Computed values

Task: estimate the DFT-r2SCAN result for rhombohedral InGa3N4 [R3m, No. 160] (lattice fixed to that of InAl3N4).
Answer: nearest-neighbor distance averaged over all atoms 1.923 Å and average of the 4 shortest interatomic distances from the Ga site 1.931 Å

Task: estimate the DFT-r2SCAN result for CuSO4 [I-4] (on the lattice of AgSO4).
Answer: nearest-neighbor distance averaged over all atoms 1.560 Å and average of the 4 shortest interatomic distances from the Cu site 1.957 Å

Task: estimate the DFT-r2SCAN result for trigonal AlB2N2P [P3m1, No. 156] (lattice fixed to that of GaB2N2P).
Answer: nearest-neighbor distance averaged over all atoms 1.725 Å and first-shell ⟨d⟩ at the Al site 1.863 Å

Task: estimate the DFT-r2SCAN result for tetragonal VRu3 [I4/mmm, No. 139] (lattice fixed to that of VNi3).
Answer: nearest-neighbor distance averaged over all atoms 2.469 Å and average of the 12 shortest interatomic distances from the Ru site 2.487 Å

Task: estimate the DFT-r2SCAN result for β-W-type Nb3In (ε_biax = +2% in the (001) plane, all other strains zero).
Answer: nearest-neighbor distance averaged over all atoms 2.740 Å, minimum first-shell distance around In 2.990 Å and maximum first-shell In–neighbour separation r_max 3.016 Å

Task: estimate the DFT-PBEsol result for cubic LaPd3B [Pm-3m, No. 221] (lattice fixed to that of EuPd3B).
Answer: nearest-neighbor distance averaged over all atoms 2.325 Å and average of the 12 shortest interatomic distances from the La site 3.037 Å

Task: estimate the DFT-r2SCAN result for TaCo2 [Cmcm] (on the lattice of TaRh2).
Answer: nearest-neighbor distance averaged over all atoms 2.620 Å and average of the 12 shortest interatomic distances from the Co site 2.757 Å

Q: What does DFT-PBEsol give for tetrataenite (NiFe) (+1.12% [001]/[100] shear strain)?
A: The nearest-neighbor distance averaged over all atoms is 2.467 Å, the minimum first-shell distance around Ni is 2.467 Å and the maximum first-shell Ni–neighbour separation r_max is 2.493 Å.

Task: estimate the DFT-r2SCAN result for rhombohedral V5Al2C3 [R-3m, No. 166] (+4.5% [1-100]/[11-20] shear strain).
Answer: nearest-neighbor distance averaged over all atoms 2.137 Å, minimum first-shell distance around V 1.970 Å and maximum first-shell V–neighbour separation r_max 2.102 Å

Q: What does r2SCAN+rVV10 give for monoclinic SnGe2S3 [P2_1/m, No. 11] (lattice fixed to that of SnGe2Se3)?
A: The nearest-neighbor distance averaged over all atoms is 2.448 Å and the first-shell ⟨d⟩ at the S site is 2.607 Å.

Task: estimate the DFT-r2SCAN result for trigonal Cu7Ag2 [P-31m, No. 162] (+1.5% [0001]/[1-100] shear strain).
Answer: nearest-neighbor distance averaged over all atoms 2.531 Å, minimum first-shell distance around Cu 2.472 Å and maximum first-shell Cu–neighbour separation r_max 2.697 Å

Q: What does DFT-HSE06 give for tetragonal MgAg2SiTe4 [I-42m, No. 121] (uniaxially strained by -1.5% along [110], zero transverse strain)?
A: The nearest-neighbor distance averaged over all atoms is 2.619 Å, the minimum first-shell distance around Ag is 2.768 Å and the maximum first-shell Ag–neighbour separation r_max is 2.774 Å.